{"compound": "anti-CdCl2-type diyttrium carbide", "system": "no spin", "method": "r2SCAN+rVV10", "formation energy [eV/atom]": -0.42}
{"compound": "Zr3Ru5Si2", "space_group": "#127", "method": "r2SCAN", "bulk modulus [GPa]": 214}
{"compound": "Cu5Al6", "space_group": "Immm", "method": "r2SCAN", "formation energy [eV/atom]": -0.18}
{"compound": "BeZnGe2As4", "space_group": "#82", "system": "(121) facet", "method": "r2SCAN", "surface energy [J/m2]": 0.83}
{"compound": "Cu2MoO4", "space_group": "#70", "method": "r2SCAN+rVV10", "net magnetic moment [μB/atom]": 0.00}
{"compound": "K2CuSb", "space_group": "Cmcm", "method": "HSE06", "computed least direct gap [eV]": 1.97, "computed band gap with spin-orbit coupling [eV]": 1.75}
{"compound": "NaLiZnO2", "space_group": "#12", "method": "r2SCAN", "volume [Å³/atom]": 11.0}
{"compound": "A15 V3Pt", "space_group": "#223", "method": "r2SCAN", "net magnetic moment [μB/atom]": 0.00}
{"compound": "YZrN2", "space_group": "#166", "system": "neutral missing N atom", "method": "r2SCAN with the RPA's correction", "energy of a vacancy of N with the RPA's correction [eV]": 4.08}
{"compound": "CdSb2O6", "space_group": "P-31m", "method": "HSE06", "computed least direct gap [eV]": 3.84}
{"compound": "Ti13O22", "space_group": "#2", "method": "r2SCAN", "density [g/cm³]": 4.34, "energy above competing phases [meV/atom]": 4, "cohesive energy [eV/atom]": 6.76, "states at Fermi level [per eV per atom]": 0.33}
{"compound": "CuRh(SO4)2", "space_group": "C2/m", "method": "HSE06", "computed least direct gap [eV]": 2.13, "computed band gap with spin-orbit coupling [eV]": 2.08, "density [g/cm³]": 3.76, "energy above competing phases [meV/atom]": 36}
{"compound": "Ca2PdIn8", "space_group": "#123", "system": "He at an interstitial site", "method": "r2SCAN", "binding energy of one added He atom [eV]": -0.70, "volume that one added He atom takes up [Å³]": 5.0, "change of the cell's net moment with one He atom added [μB]": 0.00}
{"compound": "RbLiZn2O3", "space_group": "#136", "method": "HSE06", "computed band gap [eV]": 3.65}
{"compound": "Na2FeCl4", "space_group": "#55", "method": "r2SCAN+U+rVV10", "density [g/cm³]": 2.69, "energy above competing phases [meV/atom]": 2}
{"compound": "La3AgSnSe7", "space_group": "#173", "measured": "density 6.29 g/cm³ (hexagonal, single crystal, X-ray density)", "method": "r2SCAN+rVV10", "density [g/cm³]": 6.24, "energy above competing phases [meV/atom]": -18, "cohesive energy [eV/atom]": 4.83}